Calculated properties

Q: What does r²SCAN+rVV10 give for the (100) surface of CdSb2 in I4122 (ending in 2 Sb over Sb, from the bulk band edges)?
A: The E_vac − E_VBM is 5.04 eV.

Q: What does DFT (r2SCAN) give for the (10-12) surface of SrAs2O6 in P63/mcm (ending in 2 O over As, from the bulk band edges)?
A: The E_vac − E_VBM is 7.92 eV.

Q: What does hybrid DFT (HSE06) give for the (100) facet of CuBiS2 in Pnma (S-terminated, with S and Bi2Cu2 beneath, from the bulk band edges)?
A: The E_vac − E_VBM is 4.44 eV.

Q: What does r²SCAN+rVV10 give for the (110) facet of Bi2Ba4O in I4mm (terminated by a half-occupied layer of Ba, with Ba2Bi2O beneath, from the bulk band edges)?
A: The E_vac − E_VBM is 2.30 eV.

Task: estimate the DFT (r2SCAN) result for the (10-2) facet of Ta2Ca4O9 in P21/c (CaO-terminated, with 2 O beneath, from the bulk band edges).
Answer: E_vac − E_VBM 5.65 eV

Task: estimate the hybrid DFT (HSE06) result for the (110) surface of CuCd2GaTe4 in I-42m (ending in Cd2Te2 over CuGaTe2, from the bulk band edges).
Answer: E_vac − E_VBM 5.41 eV

Task: estimate the DFT (r2SCAN) result for the (100) facet of PdFeTeO6 in P42nm (O-terminated, with 2 O beneath, from the bulk band edges).
Answer: E_vac − E_VBM 7.03 eV

Q: What does hybrid DFT (HSE06) give for the (10-11) surface of La2MgRuO6 in R-3 (ending in half a plane of Ru over O, from the bulk band edges)?
A: The E_vac − E_VBM is 4.44 eV.

Q: What does hybrid DFT (HSE06) give for the (100) surface of AgS2O6F2 in P21/c (ending in O over SO, from the bulk band edges)?
A: The E_vac − E_VBM is 9.64 eV.

Task: estimate the DFT (r2SCAN) result for the (-113) facet of ZnBa2B6O12 in P-1 (O-terminated, with O and O beneath, from the bulk band edges).
Answer: E_vac − E_VBM 6.70 eV

Q: What does r²SCAN+rVV10 give for the (10-11) facet of Sr3Te2Se in P-3m1 (terminated by a half-occupied layer of Se, with Sr beneath, from the bulk band edges)?
A: The E_vac − E_VBM is 4.93 eV.

Q: What does r²SCAN+rVV10 give for the (100) facet of ordered Sn0.25Ge0.75Te in Pmn21 (Ge2Te2-terminated, with SnGeTe2 beneath, from the bulk band edges)?
A: The E_vac − E_VBM is 4.49 eV.

Q: What does DFT (r2SCAN) give for the (100) facet of AlBa2SbO6 in Fm-3m (terminated by a half-occupied layer of Ba2O2, with AlSbO4 beneath, from the bulk band edges)?
A: The E_vac − E_VBM is 4.49 eV.

Task: estimate the hybrid DFT (HSE06) result for the (101) facet of In2TeS4 in I4/m (S-terminated, with In, S and Te beneath, from the bulk band edges).
Answer: E_vac − E_VBM 6.44 eV

Task: estimate the DFT (r2SCAN) result for the (001) facet of LaCsP4O12 in P21 (terminated by O (out of PO), with P (out of PO) and O beneath, from the bulk band edges).
Answer: E_vac − E_VBM 8.53 eV

Task: estimate the hybrid DFT (HSE06) result for the (010) facet of α-PbO2-type germania (terminated by 2 O, with Ge beneath, from the bulk band edges).
Answer: E_vac − E_VBM 9.10 eV